Compound  Case  Functional  Remark  Result
freestanding (001)-oriented Hf0.5Zr0.5O2 thin film 6 cation layers thick, cut from the ferroelectric orthorhombic Pca2_1 phase  polar axis along c, alternating Hf and Zr planes, 1 H2O adsorbed on each surface and 1 H⁺ transferred from the positive to the negative surface per 26 Å² cell  r2SCAN+rVV10  not checked against measurements  effective coordination number in cation layer 1 (counted from the polarization's positive face) 5.5; effective coordination number in cation layer 2 (counted from the polarization's positive face) 6.8; effective coordination number in cation layer 3 (counted from the polarization's positive face) 6.8; effective coordination number in cation layer 4 (counted from the polarization's positive face) 6.8; effective coordination number in cation layer 5 (counted from the polarization's positive face) 6.7; effective coordination number in cation layer 6 (counted from the polarization's positive face) 6.3
substrate-free film comprising 5 (111) cation planes of the cubic HfO2 crystal (P-43m)  at -6% biaxial strain, bare, held to its symmetry  r2SCAN+rVV10  not checked against measurements; keeps its phase only while its symmetry is held  effective coordination number in cation layer 1 (counted from the polarization's positive face) 6.5; effective coordination number in cation layer 2 (counted from the polarization's positive face) 7.0; effective coordination number in cation layer 3 (counted from the polarization's positive face) 7.0; effective coordination number in cation layer 4 (counted from the polarization's positive face) 7.0; effective coordination number in cation layer 5 (counted from the polarization's positive face) 6.7
freestanding (001)-oriented ZrO2 thin film 6 cation layers thick, cut from the ferroelectric orthorhombic Pca2_1 phase  polar axis along c, 1 H2O adsorbed on each surface and 1 H⁺ transferred from the positive to the negative surface per 27 Å² cell  r2SCAN+rVV10  not checked against measurements  effective coordination number in cation layer 1 (counted from the polarization's positive face) 5.5; effective coordination number in cation layer 2 (counted from the polarization's positive face) 6.8; effective coordination number in cation layer 3 (counted from the polarization's positive face) 6.7; effective coordination number in cation layer 4 (counted from the polarization's positive face) 6.8; effective coordination number in cation layer 5 (counted from the polarization's positive face) 6.7; effective coordination number in cation layer 6 (counted from the polarization's positive face) 6.3